First-principles data

Crystal, Symmetry, System, Functional, Result, experimental value
rhombohedral nickel tellurite (NiTeO3), R-3, -, r2SCAN+U, formation energy -1.21 eV per atom, -
monoclinic Li3MgSi4, C2, -, r²SCAN, volume 16.0 Å³ per atom, -
monoclinic Ga3N2O2F11, C2/m, -, r2SCAN+rVV10, volume 12.5 Å³ per atom, -
orthorhombic Cu2ZnTi2Ta2O12, P222, -, "r2SCAN+U with the gap of HSE06, with independent particles", film's extinction coefficient k at 193 nm 1.13; film's refractive index n at 193 nm 2.24, -
monoclinic Na2Co2GeO6, C2/m, -, r²SCAN, net magnetic moment 0.00 μB per atom, -
trigonal Mg3H4O, P3m1, temperature: 300, r2SCAN+rVV10, lattice thermal conductivity along c at 300 K by the Boltzmann equation in r2SCAN 1.00 W/(m K), -
orthorhombic Sr2In, Pnma, spin-orbit: if heavy, anisotropic Eliashberg theory in r2SCAN, "superconducting temperature by anisotropic Eliashberg theory in r2SCAN, with any correction for spin-orbit coupling 0.1 K", -
cubic Ga4Si3P4N12(110), P-43n, -, r²SCAN, surface energy 2.32 J/m², -
rhombohedral Sc2PtB3C3Bi, R3, -, r²SCAN, formation energy -0.45 eV per atom, -
CuAuAl2Te4, I-42m, "temperature: 600, bands: hse06, carriers: electrons, doping: 19", r2SCAN's bands fitted to HSE06's (with spin-orbit coupling), "band gap of the bands used, in HSE06 with spin-orbit coupling 1.09 eV", -
orthorhombic MnGa2GeN4, Pmn21, -, HSE, formation energy -0.45 eV per atom, -
C54-titanium disilicide, -, -, r²SCAN, formation energy -0.52 eV per atom, "formation enthalpy -42.9 kcal/mol, or -0.62 eV/atom (orthorhombic)"